formula, symmetry, system, method, remark, Fermi contact hyperfine coupling a_iso of ¹⁷O [MHz], "oxygen-17 anisotropic hyperfine constant b, defined by A∥ = a + 2b [MHz]", ¹⁷O quadrupole coupling constant [MHz], Voronoi spin population of the atom [electrons]
monoclinic hafnium oxide, -, "W in an interstitial position, charge -1, spin 1/2, about C1 symmetry, nucleus: O with 3 Hf at 2.10 to 2.17 Å and 1 W at 2.17 Å, 2.17 Å from the atom with the most spin", DD-PBE0 on HSE06 geometries, -, -3.07, -2.82, -2.18, 0.020
quartz (silica), "P3221, #154", "Al replacing Si paired with a vacancy on the O sublattice, charge 0, spin 1/2, about C1 symmetry, nucleus: O with 2 Si at 1.61 to 1.63 Å, 1.61 Å from the atom with the most spin", PBEsol on HSE06 geometries, this charge is never the stable one, -65.4, -5.96, -5.46, 0.044